Calculated properties

a near-interface C_Si defect in SiO2/4H-SiC(1-100) (1.1 Å into the 4H-SiC from interface 1, at a site bonded to 3 C + 1 O) was studied in HISS (remark: one site in one model; includes a wider rearrangement of the stack; its rebonding leaves an atom further out short of a bond; the same calculation in HSE06 missed its lab check), where its E_t − E_v (+2/0), 4H-SiC equals 0.27 eV.